alpha-Al2O3 in R-3c, Ge on Al's site next to Hf on Al's site, charge -1, spin 1/2, about C3 symmetry, nucleus: Al with 6 O at 1.86 to 1.99 Å, 3.33 Å from the atom with the most spin
functional: HSE06
remark: the isotropic part lacks core polarization
smallest-magnitude principal value of the ²⁷Al hyperfine tensor: -2.06 MHz
principal ²⁷Al hyperfine coupling of second-largest magnitude: -5.00 MHz
largest-magnitude principal value of the ²⁷Al hyperfine tensor: -5.00 MHz

monoclinic HfO₂ in P2₁/c, no. 14, Al–Al defect pair (Al(Hf)–Al(Hf)), charge -1, spin 1/2, about C1 symmetry, nucleus: Al with 6 O at 1.87 to 2.03 Å, part of the defect, 1.92 Å from the atom with the most spin
functional: HSE06
remark: this charge is never the stable one; the isotropic part lacks core polarization
smallest-magnitude principal value of the ²⁷Al hyperfine tensor: -18.5 MHz
principal ²⁷Al hyperfine coupling of second-largest magnitude: -21.5 MHz
largest-magnitude principal value of the ²⁷Al hyperfine tensor: -21.8 MHz

wurtzite AlN in P6₃mc, no. 186, H–Mg defect pair (Hᵢ–Mg(Al)), charge -1, spin 1/2, about Cs symmetry, nucleus: Al with 4 N at 1.87 to 1.90 Å, 4.0 Å from the atom with the most spin
functional: HSE06
remark: this charge is never the stable one; the isotropic part lacks core polarization
smallest-magnitude principal value of the ²⁷Al hyperfine tensor: 24.2 MHz
principal ²⁷Al hyperfine coupling of second-largest magnitude: 24.2 MHz
largest-magnitude principal value of the ²⁷Al hyperfine tensor: 31.1 MHz